Calculated properties

Q: What does r2SCAN give for an In atom (bonded to 6 O; 2.46 Å from the defect) at an O vacancy holding two H (charge +2; as one H on metal and a hydroxyl; the missing O was bonded to 1 In and 2 Ga; nearest metals Ga at 2.0 Å, Ga at 2.1 Å, In at 2.4 Å, In at 3.0 Å and Ga at 3.7 Å) in amorphous In-Ga-O with In:Ga = 2:1 (remark: such values missed their lab check, which had only other elements; a learned potential made the glass)?
A: The quadrupole coupling C_Q of ¹¹⁵In is -222 MHz and the field-gradient asymmetry η is 0.58.

Q: What does LAK on r2SCAN geometries give for an In atom (bonded to 7 O; 3.89 Å from the defect) at an O vacancy holding one H (charge -1; as H on metal; the missing O was bonded to 3 In; nearest metals In at 1.7 Å, In at 1.9 Å, In at 2.2 Å, In at 3.3 Å and In at 3.7 Å) in In2O3 with an amorphous structure (remark: such values missed their lab check, which had only other elements; a learned potential made the glass; the structure isn't a minimum in HSE06; it may ionize in a larger cell; metals trap two of the electrons, and in HSE06 such forms are almost never as stable as charge +1; the sign means little, as η is near 1)?
A: The quadrupole coupling C_Q of ¹¹⁵In is 141 MHz.

Q: What does HSE06 on r2SCAN geometries give for an In atom (bonded to 6 O at 2.09 to 2.40 Å) in amorphous In-Zn-O with In:Zn = 5:1 (defect-free, quenched sample 5) (remark: such values missed their lab check, which had only other elements; a learned potential made the glass)?
A: The quadrupole coupling C_Q of ¹¹⁵In is -224 MHz.

Q: What does LAK on r2SCAN geometries give for an In atom (bonded to 6 O; 3.64 Å from the defect) at interstitial H (charge -1; as H on metal; nearest metals Zn at 1.7 Å, In at 2.0 Å, Zn at 2.5 Å, In at 3.1 Å and In at 3.3 Å) in amorphous In-Zn oxide (In:Zn = 2:1) (remark: such values missed their lab check, which had only other elements; a learned potential made the glass; usually not the lowest form at this charge; includes a lasting rearrangement of the glass)?
A: The quadrupole coupling C_Q of ¹¹⁵In is -258 MHz.